Calculated properties

trigonal intermetallic Zr₃RuRh₂ (P3̄m1), Hf atom occupying a Zr lattice site (next to 5 Rh and 3 Ru), on 1 of 18 sublattice sites by HSE06 => density of states within about 0.4 eV of the Fermi level 0.697 states/eV per atom
rhombohedral rhodium sulfide (Rh₃S₈) (R3̄), P atom occupying a S lattice site (4-fold site), on 1 of 24 sublattice sites by LAK => density of states within about 0.4 eV of the Fermi level 0.311 states/eV per atom
trigonal manganese rhodium antimonide (Mn₂Rh₃Sb) (P3̄m1), Fe atom occupying a Mn lattice site, on 1 of 12 sublattice sites by r²SCAN => density of states within about 0.4 eV of the Fermi level 0.395 states/eV per atom, spin polarisation near the Fermi level 7.24 %, net spin moment of the cell 60.84 μB, largest spin moment on one atom 4.015 μB
monoclinic lanthanum zinc hafnium arsenide (LaZnHfAs₃) (P2₁/m), neutral La vacancy, 24 atoms/cell by PBEsol => density of states within about 0.4 eV of the Fermi level 0.324 states/eV per atom